PET-MAD-S 1.6+D3(BJ) (machine-learned potential) gives trigonal PbMgSe$_2$ [#156] a volume of 31.8 Å³/atom.

rev-vdW-DF2 gives YGaN2 [R-3m] an elastic constant C44 of 55.34 GPa.

r²SCAN gives Sc2AsPO8 [I-4m2] (-1.5% biaxial strain in the (001) plane) a hole mass (harmonic mean over directions) of 2.655 m_e, an energy relative to the unstrained cell of 4.871 meV/atom and a mean in-plane stress, positive in tension of -4.386 GPa.

GW (G0W0@PBEsol) predicts that cubic KF [#225] has a computed smallest direct gap of 9.879 eV. As measured, it has a band gap of 10.5 eV.

PBE predicts that trigonal Hf$_5$TiN$_6$ [#164] has a volume of 11.4 Å³/atom.

PBE predicts that a sheet of Ta4SeTe (+2.25% uniaxial strain in its plane, at right angles to a shortest lattice vector) has a density of states within about 0.2 eV of the Fermi level of 0.737 states/eV per atom, an energy relative to the unstrained cell of 3.883 meV/atom and a uniaxial stress, positive in tension of 2.952 N/m.

PBEsol predicts that FeCoMnNi [Pmmm] has a density of states within about 0.2 eV of the Fermi level of 1.393 states/eV per atom, a mean Fermi velocity of 2.457 10⁵ m/s, a spin polarisation near the Fermi level of 37.95 % and a largest spin moment on one atom of 1.642 μB.

r2SCAN+rVV10 gives monoclinic SnGe$_3$Si$_2$N$_8$ [#6] (shear strain of +4.5% between the [001] and [010] directions) (remark: doubtful) a hole mass (harmonic mean over directions) of 1.842 m_e.

r²SCAN gives tetragonal AuInSe$_2$ [#140] (in the TlInSe$_2$ lattice) a mean distance to the nearest neighbour of 2.852 Å and a mean distance from the Au site to its 10 nearest neighbours of 3.473 Å.

r²SCAN gives orthorhombic HfZrTi$_2$Si$_4$ [#47] an energy of formation of -0.48 eV/atom.

PBEsol predicts that monoclinic In$_2$GeSiO$_7$ [#8] (+1.6% equibiaxial strain in (100)) has a volume of 12.6 Å³/atom.

PBE predicts that orthorhombic SrSnO$_3$ [#62] has a mean electron mass of 0.40 m_e.

PBEsol predicts that an isolated sheet of BiSbSe$_2$Te (+1.5% in-plane biaxial strain) has an energy relative to the unstrained cell of 3.265 meV/atom and a mean in-plane stress, positive in tension of 1.164 N/m.

PET-OMat-S (machine-learned potential) predicts that HfTiN2 [P4/mmm] (+3% biaxial strain in the (001) plane, other dimensions held) has a lowest optical phonon at the zone centre (negative if imaginary) of 180.5 cm⁻¹.

MACE-MPA-0 (machine-learned potential) predicts that a sheet of Ge2P2Te (-1.2% biaxial strain in its plane) has an energy relative to the unstrained cell of 3.971 meV/atom and a mean in-plane stress, positive in tension of -2.348 N/m.

WC gives B1 AgF a mean Fermi velocity of 2.038 10⁵ m/s.

PET-OMAD-S+D3(BJ) (machine-learned potential) gives trigonal In$_3$GaSe$_3$S [#156] (-1% equibiaxial strain in (0001)) an energy relative to the unstrained cell of 1.515 meV/atom and a mean in-plane stress, positive in tension of -0.970 GPa.

SCAN gives tetragonal MnSe [#119] (+2% equibiaxial strain in (110)) a largest spin moment on one atom of 4.184 μB.

optB88-vdW predicts that merenskyite (PdTe$_2$) (shear strain of +2.25% between the [1$\bar{1}$00] and [0001] directions) has a lowest optical phonon at the zone centre (negative if imaginary) of 53.79 cm⁻¹.

HSE06@PBE gives trigonal ZrS$_2$ [#164] (-1.5% equibiaxial strain in (0001)) a computed band gap of 1.47 eV. Experimentally, unstrained ZrS2 (C6, P-3m1) has a band gap of 1.68 eV (indirect).

MACE-MPA-0+D3(BJ) (machine-learned potential) gives monoclinic CuAlBr$_4$ [#12] (remark: without LO-TO splitting) a top optical phonon of 334 cm-1.

PBEsol predicts that HfTa2C3 [Immm] (+2.25% biaxial strain in the (001) plane) has a volume of 11.7 Å³/atom.

PBE predicts that a sheet of Ga2SeS (remark: doubtful) has an electron affinity of 3.94 eV.

r2SCAN+rVV10 predicts that KScZr2O6 [Amm2] (remark: doubtful: it includes the strain energy of another functional's geometry) has an energy of formation of -3.39 eV/atom.

PET-OMAD-S (machine-learned potential) predicts that rock-salt HfC has an energy of formation of -1.01 eV/atom. In experiments on HfC (Fm-3m), the formation enthalpy is -209.6 kJ/mol, or -1.086 eV/atom.

PBE+U predicts that rhombohedral Cr$_2$SbFeO$_6$ [#146] has a largest spin moment on one atom of 3.740 μB.

PBEsol gives B1 ZnTe (in the MnTe lattice) a density of states within about 0.2 eV of the Fermi level of 0.479 states/eV per atom and a mean Fermi velocity of 6.858 10⁵ m/s.

SevenNet-l3i5 (machine-learned potential) predicts that tetragonal Pb$_2$SnZrO$_6$ [#123] has an energy of formation of -1.88 eV/atom.

LDA gives Si3GeSn2 [Imm2] (+2% biaxial strain in the (001) plane) an energy relative to the unstrained cell of 7.261 meV/atom and a mean in-plane stress, positive in tension of 2.362 GPa.

PET-OMAD-S (machine-learned potential) gives tetragonal Ag$_6$InAu [#123] a bulk modulus of 112 GPa.

PBEsol predicts that a sheet of PbSnCl4 (+4% uniaxial strain along a shortest lattice vector) has an energy relative to the unstrained cell of 3.210 meV/atom and a uniaxial stress, positive in tension of 0.630 N/m.

PBE gives tetragonal Ba$_2$RuNbO$_6$ [#123] (+3% equibiaxial strain in (001)) a volume of 14.2 Å³/atom.